[DFT (PBEsol)] Rb₂CuAuCl₆ (I4/mmm): lowest q = 0 optical phonon frequency ν_opt (minus sign if imaginary) = 28.68 1/cm
[HSE06 hybrid DFT] MAX-phase Ti₂GaN, substitutional Sb impurity at the Ti site, 1/16 substitution: density of electronic states g(E) within roughly 0.4 eV on either side of the Fermi level = 0.336 states/eV per atom
[r2SCAN meta-GGA] Hf₂Nb₂Zn(110) slab (I4/mmm), 9.4 Å thin film: density of electronic states g(E) within roughly 0.2 eV on either side of the Fermi level = 0.964 states/eV per atom
[SOGGA] MgBiO₃ (R3̄), neutral H interstitial, relative to the pure elements, supercell of 70 atoms (remark: doubtful: it includes the strain energy of another functional's geometry): defect formation enthalpy ΔH_f = -0.98 eV
[vdW-DF2] K₄OBr₂(100) slab (I4/mmm), 10.2 Å thin film (remark: doubtful: it includes the strain energy of another functional's geometry): specific surface energy = 0.24 J/m²
[vdW-DF3-opt2] V3Co (Pm-3n): density of electronic states g(E) within roughly 0.4 eV on either side of the Fermi level = 1.052 states/eV per atom
[HSE06 hybrid DFT] V₃Cu₂ (I4/mmm), substitutional Pd impurity at the Cu site, 1/10 substitution: density of electronic states g(E) within roughly 0.4 eV on either side of the Fermi level = 0.527 states/eV per atom
[r2SCAN meta-GGA] chalcopyrite CuInTe₂, substitutional Fe impurity at the In site, 1/8 substitution: lattice parameter a = 6.211 Å, cell length c = 12.37 Å, average distance from the impurity site to the 4 nearest atoms = 2.638 Å, relative change in mean atomic volume = -1.628 %
[DFT (PBEsol)] In₂Al(001) slab (C2/c), 13.3 Å thin film: work function Φ = 4.00 eV
[HSE12] Al₂BAs₃(010) slab (Imm2), 11.4 Å thin film: calculated energy band gap = 1.49 eV
[r2SCAN meta-GGA] Mg₃V₂O₈ (R3̄m), substitutional P impurity at the O site (3-fold site), 1/32 substitution: calculated energy separation between the highest filled and lowest empty states = 0.729 eV
[r²SCAN+SOC] SrRuCuO₅ (C2/c), neutral vacant Sr site, supercell of 32 atoms: density of electronic states g(E) within roughly 0.4 eV on either side of the Fermi level = 0.571 states/eV per atom
[HISS] Na₃Sr₃Sb₂Bi, (101̄0)-oriented film, film thickness ~14 Å, plane indexed on the ordered lattice, Eu replacing the outermost Sr atoms: largest on-site spin moment = 6.998 Bohr magnetons
[DFT (PBEsol)] Sc3AgAl3Ge2 (P-62m): second-order elastic constant C33 = 169.8 GPa, second-order elastic constant C44 = 73.18 GPa, Poisson's ratio (Hill) = 0.263, longitudinal sound speed in the polycrystalline material = 5.900 km/s, transverse sound velocity v_t of the polycrystalline aggregate = 3.345 km/s, Debye temperature (elastic) = 425.4 K
[HSE06+D3(BJ)] Sn₃Pt₂S₁₀ (P3̄m1), neutral Sn-on-Pt antisite, relative to the pure elements, supercell of 45 atoms (remark: doubtful: it includes the strain energy of another functional's geometry): defect formation enthalpy ΔH_f = -0.59 eV
[PET-MAD-S 1.6 (machine-learned potential)] BaMgAuSiGe (C222₁): average volume per atom = 22.6 Å^3/atom